DFT results

Compound  Space group  Theory  Result
LiScS2  R-3m  HSE06 hybrid DFT  net magnetic moment 0.00 μB per atom
HfNbB4  Immm  r2SCAN meta-GGA  volume 9.6 Å³ per atom